Computed values

Co3Si [P63/mmc], neutral Co vacancy, Co-rich by r²SCAN → unrelaxed formation energy 1.21 eV, change of net moment -1.2 μB
alpha-quartz GeO2 [P3121], F on O's site next to Y on Ge's site by HSE (remark: the host may rearrange around F_O–Y_Ge(+2); Y_Ge can rearrange into a lower defect; the host may rearrange around Y_Ge(+1)) → binding energy (positive if they attract) (F_O(+1) + Y_Ge(+1) → F_O–Y_Ge(+2)) 0.91 eV
Co2C [Pnnm] by r²SCAN → nearest neighbours (Co–C) 1.89 Å
Ba2La2Co4O11 [Pmmm] by r²SCAN → formation energy -2.31 eV/atom
MoxMn1−xTe2 (x = 0.75) [P63/mmc], configurationally random alloy by r2SCAN+rVV10 → mean nearest neighbour distances (Mo–Te) 2.73 Å, mean nearest neighbour distances (Mn–Te) 2.68 Å
Ag2InBSe4 [I-4], (102) surface, ending in Se over Ag2InBSe2, from the bulk band edges by HSE → electron affinity 4.45 eV
SnGeO4 [Cmmm], Sb on Ge's site by HSE → transition level above valence band (+1/0) 2.95 eV, transition level below conduction band (+1/0) 0.02 eV
MgS2O7 [P-1], O vacancy defect (Vac_O), site 2i at 0.22 0.52 0.86 by HSE (remark: From another starting structure this defect rearranged the whole cell, so a lower form exists, its energies are upper limits, and its levels may be wrong) → transition level above valence band (+2/+1) 0.83 eV, transition level below conduction band (+2/+1) 7.03 eV, transition level above valence band (+1/0) 1.42 eV, transition level below conduction band (+1/0) 6.44 eV, transition level above valence band (0/-1) 5.23 eV, transition level below conduction band (0/-1) 2.63 eV
MgAu2F8 [P21/c], (011) surface, ending in F over F, Au, F and F by r²SCAN → calculated gap at face 1.25 eV
ZnInGaO4 [R3m], Co on In's site by HSE (remark: further charges may be stable) → emission width at 300 K (electron capture at charge +1) 0.50 eV
clinopyroxene ZnSiO3, Li substituting for Zn (Li_Zn), site 4e at 0 0.77 0.25 by DD-RSH-CAM (remark: further charges may be stable) → transition level above valence band (0/-1) 2.66 eV, transition level below conduction band (0/-1) 5.16 eV
Sn6SiO8 [F-43m], (100) slab, outermost layer a half layer of Sn, subsurface 2 O, from the bulk band edges by HSE → electron affinity 2.45 eV
AgIn2SbTe2 [Cmc21], Sb vacancy defect (Vac_Sb), in the growth that favours it most by r2SCAN+rVV10 with HSE06 band edges → formation energy with Fermi level at valence band top (charge 0) 0.93 eV, formation energy with Fermi level at valence band top (charge -1) 1.00 eV
SrCu2O3 [Cmmm], (110) surface, ending in half a plane of Sr over O by r²SCAN → moment within spheres of topmost atoms (Cu) 0.35 μB
Sr2GaSiP [P21/m], Sr vacancy defect (Vac_Sr), site 2e at 0.18 0.25 0.4, in the growth that favours it most by r2SCAN+rVV10 with HSE06 band edges (remark: further charges may be stable) → formation energy with Fermi level at valence band top (charge +2) 3.15 eV, formation energy with Fermi level at valence band top (charge +1) 3.53 eV, formation energy with Fermi level at valence band top (charge 0) 2.96 eV, formation energy with Fermi level at valence band top (charge -2) 3.64 eV
alpha-Fe2O3 [R-3c], (10-11) surface, ending in O over Fe, from the bulk band edges by r2SCAN+U → electron affinity 4.48 eV; vs measured: Fe2O3 (α, R-3c): electron affinity = 4.5 eV